Simulation summary

compound, space group, system, theory, remark, result
CuN2P, I-42d, +0.8% biaxial strain parallel to (100), r²SCAN, doubtful, harmonic average of the effective mass of holes over crystal directions 2.027 m0
C5H4N2O2, P2_1/m, at a pressure of 4 GPa, vdW-DF3-opt1, doubtful: this method may have relaxed the cell to another structure than the given one, calculated smallest direct gap 2.242 eV
cubic CaSiO3 perovskite, Pm-3m, -1.5% uniaxial strain along [001], DD-RSH-CAM, -, calculated smallest direct gap 8.535 eV
Hf6NO, P-3, -, r²SCAN, -, formation energy per atom -1.25 eV/atom
Ag2Al4Ni, R-3m, -, WC, -, electronic DOS in a window of about ±0.2 eV centered on the Fermi energy 0.283 states/eV per atom
CrSn2, P6222, -1.5% biaxial strain in the (0001) plane, optB88-vdW, -, electronic DOS in a window of about ±0.2 eV centered on the Fermi energy 0.774 states/eV per atom; degree of spin polarisation around EF 20.19 %; maximum spin magnetic moment on a single atom 2.542 Bohr magnetons
CuIrN4, Cmmm, -, GGA-PBEsol, -, electronic DOS in a window of about ±0.2 eV centered on the Fermi energy 0.660 states/eV per atom
HfNb3O8, R-3m, -, MACE-MPA-0 (machine-learned potential), -, second-order elastic constant C44 122.2 GPa; Poisson's ratio (Voigt–Reuss–Hill average) 0.377; vL (polycrystal) 7.108 km s⁻¹; S-wave velocity of the polycrystalline material 3.160 km s⁻¹; ΘD (elastic) 480.8 K